DFT results

Mo₁₅S₁₉Sn₂ (space group P6₃/m); r2SCAN; nearest-neighbour bond length d(Mo–S) 2.40 Å; nearest-neighbour bond length d(Sn–S) 2.59 Å
SrMg2MnSe4 (space group Cmcm); r2SCAN; nearest-neighbour bond length d(Mn–Se) 2.45 Å; nearest-neighbour bond length d(Mg–Se) 2.70 Å; nearest-neighbour bond length d(Sr–Se) 3.08 Å
Bi₃Cl₃O₄Sr (space group I4mm); r²SCAN+rVV10; nearest-neighbour bond length d(Bi–O) 2.19 Å; nearest-neighbour bond length d(Sr–O) 2.47 Å; nearest-neighbour bond length d(Bi–Cl) 3.02 Å; nearest-neighbour bond length d(Sr–Cl) 3.06 Å
AuCo₂Pd₉ (space group P4/mmm); r2SCAN; nearest-neighbour bond length d(Co–Pd) 2.67 Å; Pd–Pd nearest-neighbor distance 2.71 Å; nearest-neighbour bond length d(Pd–Au) 2.74 Å